First-principles data

formula	space group	system	method	remark	result
the gas-phase ion-pair formation e⁻ + WSCl → WCl⁺ + S⁻ + e⁻	-	-	r²SCAN-D4//ωB97X-D3(BJ)	not checked against measurements	minimum energy thermochemically required for the reaction at 0 K 11.51 eV
antipolar orthorhombic (Pbca) ZrO2 with Ge on 12.5% of the cation sites, with the dopants clustered on neighbouring sites	-	unstrained Zr28Ge4O64 supercell	r²SCAN	not checked against measurements	shortest pseudocubic lattice parameter 5.001 Å; intermediate pseudo-cubic cell parameter 5.063 Å; maximum pseudocubic lattice parameter 5.265 Å
gaseous Ga(tBu-dad)I2	-	from the crystal with space group P21, 2 formula units per primitive cell	rev-vdW-DF2	-	μ 5.00 D; average Ga–I bond length 2.543 Å; average Ga–N bond length 1.963 Å
reduced-density amorphous InGaZnO4 (ρ = 5.53 g cm⁻³)	-	O atom (bonded to 2 Ga and 1 Zn; 2.88 Å from the defect) at an O vacancy holding two H (charge 0; as two H on metals; the missing O was bonded to 1 In and 2 Ga; nearest metals Ga at 1.6 Å, In at 2.2 Å, Ga at 2.5 Å, Zn at 2.9 Å and Ga at 3.6 Å)	LAK on r²SCAN geometries	such values missed their lab check; a learned potential made the glass	¹⁷O C_Q 4.49 MHz
threefold-coordinated Ge atom with one dangling bond and three Ge neighbours, near the interface between SiO2 and Ge(001)	-	1.1 Å into the Ge from interface 2, total charge 0, reaction: Ge• + H2 → Ge-H + H	HSE06	one path at one site in one model; not checked against measurements	E_a,fwd 1.49 eV; reverse reaction barrier 0.03 eV; E_FS − E_IS 1.46 eV
zinc-blende Si0.5Ge0.5	F-43m	Rh incorporated on the Si sublattice, ordered-alloy cell, N↑ − N↓ equivalent to 1 μB with defect charge 0 and 0 μB with defect charge -1	HSE06	the same atoms are lower as another defect; from an extrapolated curve; such barriers missed their lab check, and real ones can be far lower	classical electron capture barrier at charge 0 from the configuration coordinate diagram 0.03 eV
cubic Sc2O3	Ia-3	F on O's site next to a vacancy of O, in its lowest form at each charge	DD-r²SCAN	not checked against measurements	P_min (q = -1, E_F at VBM), lowest principal value of the elastic dipole tensor P_ij (P > 0 for expansion) 4.2 eV; middle of the three eigenvalues of the elastic dipole P, charge state q = -1, Fermi level pinned at the VBM, P > 0 for expansion 6.6 eV; elastic dipole tensor, max. principal value (q = -1, E_F at VBM, > 0 for expansion) 9.5 eV
gas-phase ion-pair formation e⁻ + AlMe2(OEt) → AlMe2⁺ + OEt⁻ + e⁻	-	-	PBE0-D3(BJ)//ωB97X-D3(BJ)	not checked against measurements	minimum energy thermochemically required for the reaction at 0 K 9.42 eV
a (110) superlattice of rutile TiO2 and SiO2	-	2 and 2 cation planes in turn, stress-free, space group Pmma, the ideal rutile cell's axes a ≤ b	PBEsol on r²SCAN+rVV10 geometries	not checked against measurements	average titanium Born charge along a 5.21 e; average Born effective charge of Ti along the b axis 5.21 e; average Born effective charge of Ti along the c axis 7.63 e; average silicon Born charge along a 4.54 e; average Born effective charge of Si along the b axis 4.54 e; average Born effective charge of Si along the c axis 4.19 e
Zn and Hf co-doped wurtzite Al0.67Sc0.33N (4.17% and 4.17% of cation sites, respectively)	-	fully relaxed, single Al28Sc16Hf2Zn2N48 SQS, single domain	LDA	not checked against measurements	second-order elastic constant C11 298 GPa; second-order elastic constant C12 161 GPa; second-order elastic constant C13 144 GPa; second-order elastic constant C33 163 GPa; second-order elastic constant C44 98 GPa
C	Fd-3m	Cu on C's site, charge -2, spin 1/2, about Cs symmetry, nucleus: Cu with 6 C at 1.78 to 2.49 Å, part of the defect and with the most spin	r²SCAN on HSE06 geometries	transition-metal guests' couplings missed their lab check; much of the isotropic part may be the PAW potential's error; the orbital term is left out, and may be large	isotropic hyperfine coupling constant a_iso for ⁶³Cu -87.0 MHz
SiF3N(CH3)2 adsorbed on Si-terminated t-WSi2(112)	-	-	r²SCAN+rVV10//rev-vdW-DF2	the same calculation in rev-vdW-DF2 missed its lab check	adsorption energy E_ads (negative = bound) -1.01 eV; formation energy against CH4(g), NH3(g), SiH4(g), HF(g) and H2(g) -3.66 eV
gas-phase dissociation CH2=CMeCOOMe → CH3C(CH2)C(O)OCH2 + H	-	parent molecule: methyl methacrylate	PBE0-D3(BJ)//ωB97X-D3(BJ)	not checked against measurements; a structure keeps a stray imaginary mode	bond cleavage energy at 0 K 4.01 eV
the gas-phase dissociation SbOBr2⁺ (rearranged) → SbOBr⁺ + Br	-	-	ωB97M-V//ωB97X-D3(BJ)	not checked against measurements	D(0 K) 2.16 eV
gaseous BiBr2⁺	-	singlet, cation of: bismuth dibromide	ωB97X-D3(BJ)	-	zero-point energy E_ZP 0.040 eV
rutile germania	P42/mnm	Ge monovacancy, charge -2, spin 1, about Ci symmetry, nucleus: O with 3 Ge at 1.86 to 1.93 Å, 2.55 Å from the atom with the most spin, mean of 2 alike	HSE06	-	¹⁷O principal hyperfine coupling constant (smallest in magnitude) -0.14 MHz; ¹⁷O HFC principal value A_ii (second largest in magnitude) -0.57 MHz; oxygen-17 hyperfine interaction tensor eigenvalue farthest from zero -7.05 MHz; core spin-polarisation contribution to A_iso(¹⁷O) 1.70 MHz
NbF4 adsorbed on Si-terminated NbSi2(10-12)	-	-	r²SCAN+rVV10//rev-vdW-DF2	the same calculation in rev-vdW-DF2 missed its lab check on binding energies; some starts fell apart, so it may be short-lived	adsorption free energy in the harmonic approximation at 200 °C and 10 Pa -0.91 eV; adsorption free energy in the harmonic approximation at 300 °C and 10 Pa -0.64 eV; adsorption free energy in the harmonic approximation at 400 °C and 10 Pa -0.37 eV
a shorted capacitor of polar (Pca21) Hf0.5Zr0.5O2 (001) between Ti-ended TiN(111) electrodes	-	8 cation planes thick, ordered alloy, rock-salt TiN strained to fit the film, abrupt single-domain model, polarization counted from cubic fluorite, with 1/6 O added for each outermost cation at its top interface, at the bottom electrode	r²SCAN+rVV10	this method missed its lab check; sensitive to spin; includes any change in the interface's bonding	change in electron Schottky barrier height on polarization reversal (P away from minus toward the electrode) 0.35 eV; thick-film-scaled ΔΦ_B for electrons (P away from electrode − P toward electrode) 0.38 eV; effective screening length of the metal–ferroelectric interface 0.030 Å
amorphous In-Ga-Zn oxide (In:Ga:Zn = 1:1:2)	-	In atom (bonded to 6 O; 2.46 Å from the defect) at interstitial H (charge +1; as a hydroxyl; nearest metals In at 2.5 Å, Zn at 2.5 Å, Zn at 2.5 Å, Ga at 2.9 Å and In at 3.2 Å)	r²SCAN	such values missed their lab check, which had only other elements; a learned potential made the glass	¹¹⁵In C_Q 259 MHz; electric field gradient asymmetry parameter 0.70
electron-impact cracking of Mo(O)HCl gas to MoOCl⁺ + H + 2e⁻	-	-	ωB97M-V//ωB97X-D3(BJ)	not checked against measurements	minimum energy thermochemically required for the reaction at 0 K 11.20 eV
hydrogen interstitial close to the amorphous HfO2/amorphous SiO2 interface	-	z = 3.8 Å into a-HfO2 (z = 0 at interface 1), nearest bonded atoms 1 O at q = +1 and 3 Hf at q = -1	TASK	one site in one model; the same calculation in HSE06 missed its lab check	trap energy E_T − E_V for the +1/-1 transition, with respect to the a-HfO2 valence band 3.38 eV
O vacancy in the vicinity of the a-InGaZnO4/a-SiO2 interface (model no. 2)	-	0.5 Å into the amorphous SiO2 from interface 2, total charge +2, reaction: H in the O vacancy + H on a nearby anion → the vacancy + H2	HISS	one path at one site in one model; not checked against measurements	reverse reaction barrier 0.58 eV
gas-phase dissociative ionization e⁻ + WO2Me → W(O)Me⁺ + O + 2 e⁻	-	-	PBE0-D3(BJ)//ωB97X-D3(BJ)	not checked against measurements	minimum energy thermochemically required for the reaction at 0 K 14.79 eV
gas-phase dissociation NbF4(NHMe)⁻ → NbF3(NHMe) + F⁻	-	-	ωB97M-V//ωB97X-D3(BJ)	not checked against measurements	D(0 K) 3.68 eV